Computed values

Compound, Space group, Case, Theory, Remark, Result
Tl2GeClBr5, "I4mm, No. 107", -, HSE06, doubtful, hole mass (harmonic mean over directions) 1.206 m_e
K2ZrF4Br2, I4/mmm, -, LDA, doubtful, hole mass (harmonic mean over directions) 0.709 m_e
WMo3Se8, P-6m2, -1% biaxial strain in the (0001) plane, MGGAC, -, hole mass (harmonic mean over directions) 1.134 m_e
C5H5FAtN, P21/m, -, r2SCAN+D3(BJ), doubtful, hole mass (harmonic mean over directions) 2.029 m_e
Sr3VN3, "Cmcm, No. 63", -, GGA-PBEsol, doubtful, hole mass (harmonic mean over directions) 1.996 m_e
UCaO4, "R-3m, No. 166", -, r²SCAN, -, hole mass (harmonic mean over directions) 1.752 m_e
Rb2NiCl5, "I4mm, No. 107", -, GGA-PBEsol, -, hole mass (harmonic mean over directions) 1.835 m_e; shear modulus (Hill average) 6.71 GPa; Young's modulus (Hill average) 17.29 GPa; elastic constant C11 21.15 GPa; elastic constant C12 8.70 GPa; elastic constant C13 10.69 GPa
LaSrO2Br, "I4mm, No. 107", -, revTPSS, doubtful, hole mass (harmonic mean over directions) 2.578 m_e
BaPbScNbO6, "R3, No. 146", -, r²SCAN, doubtful, hole mass (harmonic mean over directions) 2.644 m_e
C16H11BrO, "P1, No. 1", -, LDA, -, hole mass (harmonic mean over directions) 2.510 m_e
C4O2Se4, "P2_1/c, No. 14", "+1.5% biaxial strain in (010), no Poisson relaxation", PBEsol+D3(BJ), -, hole mass (harmonic mean over directions) 4.629 m_e
C2H4O2SSe, "Pc, No. 7", under 4.5 GPa pressure, rVV10, -, hole mass (harmonic mean over directions) 1.202 m_e
C18H14O2Se2, "P-1, No. 2", -, AK13, doubtful, hole mass (harmonic mean over directions) 2.501 m_e
InGa5P2As4, "Pm, No. 6", +1.2% isotropic strain within the (001) plane, r²SCAN, -, "hole mass (harmonic mean over directions) 0.158 m_e; energy relative to the unstrained cell 3.366 meV/atom; mean in-plane stress, positive in tension 1.932 GPa"
As2SnTeSe4, P1, -, OFR2, doubtful, hole mass (harmonic mean over directions) 0.543 m_e
BaAu2O2, "I4_1/amd, No. 141", -, rSCAN, -, hole mass (harmonic mean over directions) 0.463 m_e